rhombohedral TlCu₃In₆SnTe₁₃ (R3, No. 146) | r²SCAN+rVV10 | net spin moment: 0.00 μB/atom
orthorhombic Rb₂MgCl₄ (Pnma, No. 62) | r²SCAN | net spin moment: 0.00 μB/atom